{"formula": "TiTaSi₄", "sg": "F222", "case": "under biaxial strain of -4.5% in the (001) plane", "xc": "vdW-DF-C09", "electronic density of states near the Fermi level (within about 0.2 eV) [states/eV per atom]": 0.309}
{"formula": "TiSe₂", "sg": "P3̄m1", "case": "lattice fixed to that of HfSe₂", "xc": "LDA", "remark": "doubtful", "electronic density of states near the Fermi level (within about 0.2 eV) [states/eV per atom]": 0.295}
{"formula": "Cu", "sg": "Fm-3m", "xc": "PBEsol", "electronic density of states near the Fermi level (within about 0.2 eV) [states/eV per atom]": 0.296, "avg. Fermi velocity v_F [10⁵ m/s]": 10.99, "polycrystalline shear modulus in the Voigt-Reuss-Hill approximation [GPa]": 58.84, "polycrystalline Young's modulus (Hill) [GPa]": 157.8, "c11 [GPa]": 205.7, "c12 [GPa]": 145.7, "experimental value": "shear modulus 44 GPa (fcc), Young's modulus 120 GPa (fcc), C11 168.3 GPa (single crystal, 298 K), C12 122 GPa (fcc)"}
{"formula": "VSe₂", "sg": "P3̄m1", "xc": "LDA", "remark": "not the ground state", "electronic density of states near the Fermi level (within about 0.2 eV) [states/eV per atom]": 0.750, "avg. Fermi velocity v_F [10⁵ m/s]": 3.268, "largest on-site spin moment [μ_B]": 0.000, "spin polarization near the Fermi level [%]": 1.74}
{"formula": "TiNbMo₂", "sg": "C2/m", "case": "+3% shear deformation between [001] and [010]", "xc": "PBE", "electronic density of states near the Fermi level (within about 0.2 eV) [states/eV per atom]": 1.124, "avg. Fermi velocity v_F [10⁵ m/s]": 4.475, "total energy per atom referenced to zero strain [meV/atom]": 3.184, "shear stress [GPa]": 2.060}
{"formula": "TaVCN", "sg": "R3m", "xc": "revTPSS", "electronic density of states near the Fermi level (within about 0.2 eV) [states/eV per atom]": 0.421, "avg. Fermi velocity v_F [10⁵ m/s]": 4.747}
{"formula": "Pd4Se", "sg": "P-421c", "case": "+0.5% uniaxial strain along [001]", "xc": "rSCAN", "electronic density of states near the Fermi level (within about 0.2 eV) [states/eV per atom]": 0.463}
{"formula": "TcO₃", "sg": "Pm3̄m", "xc": "r2SCAN+SOC", "remark": "doubtful", "electronic density of states near the Fermi level (within about 0.2 eV) [states/eV per atom]": 0.242}
{"formula": "MoFeCo₃Cu₃", "sg": "P4̄m2", "xc": "PBE", "electronic density of states near the Fermi level (within about 0.2 eV) [states/eV per atom]": 1.013, "spin polarization near the Fermi level [%]": -29.28, "largest on-site spin moment [μ_B]": 2.738}
{"formula": "Fe₂Co₃Pt", "sg": "Cmmm", "case": "uniaxial [001] strain of -2%", "xc": "PBEsol", "electronic density of states near the Fermi level (within about 0.2 eV) [states/eV per atom]": 0.842, "spin polarization near the Fermi level [%]": -64.48, "largest on-site spin moment [μ_B]": 2.757, "total energy per atom referenced to zero strain [meV/atom]": 2.810, "longitudinal stress in uniaxial tension (+) or compression (−) [GPa]": -3.643}
{"formula": "TiNbCo₄Al₂", "sg": "P4̄m2", "case": "under biaxial strain of +1% in the (001) plane", "xc": "PBE", "remark": "doubtful: the average over energy may be far from the value at the Fermi level itself, and can even change the other way", "electronic density of states near the Fermi level (within about 0.2 eV) [states/eV per atom]": 0.921}
{"formula": "NbMoSe₄", "sg": "P6̄m2", "case": "(0001) plane strained biaxially by +1.5%, remaining dimensions unchanged", "xc": "PBEsol", "electronic density of states near the Fermi level (within about 0.2 eV) [states/eV per atom]": 0.479}
{"formula": "Co₂Ni₂GeSi₃", "sg": "Pm", "case": "under biaxial strain of -0.5% in the (001) plane", "xc": "r2SCAN", "electronic density of states near the Fermi level (within about 0.2 eV) [states/eV per atom]": 0.352}
{"formula": "WHfO₄", "sg": "Cmmm", "xc": "RPBE", "electronic density of states near the Fermi level (within about 0.2 eV) [states/eV per atom]": 0.749}
{"formula": "BiO₂", "sg": "P4₂/mnm", "case": "uniaxial [001] strain of +2.4%", "xc": "r2SCAN", "electronic density of states near the Fermi level (within about 0.2 eV) [states/eV per atom]": 0.349, "total energy per atom referenced to zero strain [meV/atom]": 4.572, "longitudinal stress in uniaxial tension (+) or compression (−) [GPa]": 4.194}
{"formula": "PtAgCu₄", "sg": "Cm", "xc": "PBE", "electronic density of states near the Fermi level (within about 0.2 eV) [states/eV per atom]": 0.321}